| crystal | symmetry | system | method | result |
|---|---|---|---|---|
| ThInTe | P4/nmm | on the lattice of ThBiTe | DFT-r2SCAN | density of states N(E) averaged over approximately E_F ± 0.2 eV 0.553 states/eV per atom; Voigt–Reuss–Hill shear modulus 31.26 GPa; Young's modulus E in the Hill approximation 78.29 GPa; second-order elastic constant C11 84.46 GPa; second-order elastic constant C12 44.62 GPa; second-order elastic constant C13 33.35 GPa |
| orthorhombic PtTiSi | Pnma, #62 | +1.6% biaxial (001) strain at constant perpendicular cell length | PET-OMAD-S (machine-learned potential) | elastic strain energy 9.317 meV per atom; average in-plane stress (tensile positive) 6.159 GPa |